r2SCAN+rVV10 gives orthorhombic Ag₂SbSe₂S (space group Cmc2₁, #36) a volumetric mass density of 5.95 g/cc.
r2SCAN gives orthorhombic Sr₂VN₃ (space group Cmce, #64) a volumetric mass density of 4.62 g/cc.
r2SCAN predicts that hexagonal ScRh₆Sn₄ (space group P6̄m2, #187) has a volumetric mass density of 9.66 g/cc.
r2SCAN+rVV10 predicts that Sb3O2F5 (space group P2/c) has a volumetric mass density of 5.01 g/cc.
r2SCAN gives tetragonal UNiB₄ (space group I4/mmm, #139) a volumetric mass density of 9.44 g/cc.
r2SCAN predicts that orthorhombic Ba₆Ca₅ (space group Immm, #71) has a volumetric mass density of 2.72 g/cc.
r2SCAN predicts that PdCr3S6 (space group R-3) (remark: elastically unstable) has a volumetric mass density of 4.28 g/cc.
r2SCAN predicts that tetragonal La₂FeIr₃P₄ (space group P4̄m2, #115) has a volumetric mass density of 10.1 g/cc.